Computed values

1. NiAs-type MnSe, uniaxial strain ε = +0.5% along [1-100]: GGA-PBE net magnetic moment μ 0.00 Bohr magnetons per atom
2. SrHfNi4Si4 [C2/m], +1.5% biaxial strain in the (010) plane: GGA-PBEsol unit-cell parameter a 10.41 Å, unit-cell parameter b 3.840 Å, lattice constant c 7.936 Å, crystallographic density D_x 6.929 g cm⁻³, ⟨d_NN⟩ 2.396 Å, shortest Hf–neighbor distance in the first coordination shell 2.932 Å